Calculated properties

With HSE06, we obtain for As_Hf in m-HfO2 (charge 0, spin 1/2, about C1 symmetry, nucleus: Hf with 7 O at 2.03 to 2.24 Å, 3.69 Å from the atom with the most spin) (remark: this charge is never the stable one; the isotropic part lacks core polarization) an isotropic ¹⁷⁷Hf hyperfine coupling a of 12.1 MHz and an axial ¹⁷⁷Hf hyperfine coupling b (A∥ = a + 2b) of 1.55 MHz. Calculations on a vacancy of Hf next to a vacancy of O in HfSiO4 in I41/amd (charge -3, spin 1/2, about Cs symmetry, nucleus: Hf with 8 O at 2.11 to 2.26 Å, 3.65 Å from the atom with the most spin) with DD-PBE0 on HSE06 geometries (remark: the isotropic part lacks core polarization) yield an isotropic ¹⁷⁷Hf hyperfine coupling a of 31.1 MHz and an axial ¹⁷⁷Hf hyperfine coupling b (A∥ = a + 2b) of 2.22 MHz. With PBEsol on HSE06 geometries, we obtain for Fe on Hf's site in HfZrO4 in Pc (polar orthorhombic phase, Hf and Zr in alternate (001) planes, charge +2, spin 2, about C1 symmetry, nucleus: Hf with 7 O at 2.10 to 2.23 Å, 3.7 Å from the atom with the most spin) (remark: hardly checked against measurements for such a metal; a lower, rearranged state exists; the ground state is unsure; the isotropic part lacks core polarization) an isotropic ¹⁷⁷Hf hyperfine coupling a of -3.01 MHz and an axial ¹⁷⁷Hf hyperfine coupling b (A∥ = a + 2b) of -0.05 MHz.